First-principles data

SrTiO3 in its perovskite form ((111) film at 0% biaxial strain, space group R3c) was studied in r²SCAN+rVV10 (remark: not checked against measurements; its symmetry isn't settled), where its average Sr bond length equals 2.743 Å, its shortest Sr bond length equals 2.647 Å, its effective number of neighbours coordinating strontium equals 11.7, its largest Sr displacement magnitude u_max from ideal positions equals 0.04 Å, its average Ti bond length equals 1.948 Å and its shortest Ti bond length equals 1.918 Å.